[transition-state theory on optB88-vdW//r²SCAN+rVV10 (no better than guessing on published processes)] clean TiN(100) versus NH2/NH-terminated amorphous Si3N4 (4.3 and 4.3 nm⁻², respectively), initial uptake of bis(cyclopentadienyl)ruthenium after the inhibitor acetylacetone (enol) (100 Pa; a layer with a one-molecule gap in each cell wherever it stays), precursor gas at 10 Pa (remark: r2SCAN+rVV10 missed its lab check on sticking probabilities; first steps on ideal surfaces, not a film's selectivity; one patch of a glass that a learned potential made; the limits are for a further step that takes 1 s or no time; the slab has a lower form; this approach missed its lab check on selectivity; uptake on TiN(100) may be too low): lower limit of log10 of the uptake rate on TiN(100) over that on Si3N4 at 150 °C = 2.6, lower limit of log10 of the uptake rate on TiN(100) over that on Si3N4 at 250 °C = -0.1, lower limit of log10 of the uptake rate on TiN(100) over that on Si3N4 at 350 °C = -1.9, log10 of the TiN(100)/Si3N4 uptake rate ratio, upper limit, at 150 °C = 10.2, log10 of the TiN(100)/Si3N4 uptake rate ratio, upper limit, at 250 °C = 8.4, log10 of the TiN(100)/Si3N4 uptake rate ratio, upper limit, at 350 °C = 7.2